First-principles data

According to r2SCAN meta-GGA, the phosphorus–carbon complex (P_Si–C_N) in β-Si3N4 (P63/m, no. 176) (charge 0, on the N site with 3 Si at 1.73 to 1.74 Å) has a q_Bader(N) for one atom 3.7 Å from the defect center of -2.31 e.